crystal & space group & system & method & remark & result \\
\hline
Ga$_{3}$Al$_{2}$P$_{3}$As$_{2}$ & R3m, No. 160 & - & GGA-PBEsol & - & orientationally averaged effective hole mass (harmonic average) 0.227 m₀ \\
MgCdZn$_{2}$S$_{4}$ & P3m1, No. 156 & - & PBE+D3(BJ)+U & - & orientationally averaged effective hole mass (harmonic average) 0.603 m₀ \\
CdI2 & - & sheet & rSCAN & - & orientationally averaged effective hole mass (harmonic average) 0.755 m₀ \\
InGa$_{2}$AlO$_{6}$ & Cm, No. 8 & +3% uniaxial strain along [010] & LDA & doubtful & orientationally averaged effective hole mass (harmonic average) 3.024 m₀ \\
HfSiC$_{2}$ & P6$_{3}$mc, No. 186 & - & GLLB-SC & doubtful & orientationally averaged effective hole mass (harmonic average) 1.495 m₀ \\
GeBi$_{3}$SbTe$_{7}$ & P3m1, No. 156 & +2.4% biaxial strain in the (0001) plane, other dimensions held & LDA & - & orientationally averaged effective hole mass (harmonic average) 0.202 m₀ \\
SnGe$_{2}$Si$_{3}$N$_{8}$ & Pm, No. 6 & - & r²SCAN & - & orientationally averaged effective hole mass (harmonic average) 1.392 m₀ \\
Y$_{2}$ScInN$_{4}$ & P2/m, No. 10 & -2.4% biaxial strain in the (001) plane, other dimensions held & GGA-PBEsol & - & orientationally averaged effective hole mass (harmonic average) 0.423 m₀; energy difference ΔE with respect to the unstrained lattice 22.70 meV/atom; average in-plane stress (tensile positive) -11.95 GPa \\